DFT-PBEsol gives PbCd4S5 (space group C2/m) a lattice constant a of 12.87 Å, a lattice constant b of 3.893 Å and a lattice constant c of 9.523 Å.